Formula & Symmetry & System & Method & Vibrational wavenumber in the harmonic approximation using a cell with 64 sites and a single k point [cm^-1] \\
\hline
diamond cubic Si & Fd-3m & C on Si's site next to Pt on Si's site, charge -1, Cs but nearly C3v symmetry, local vibrational mode: the highest of 2 & PBEsol at r2SCAN's lattice & 672 \\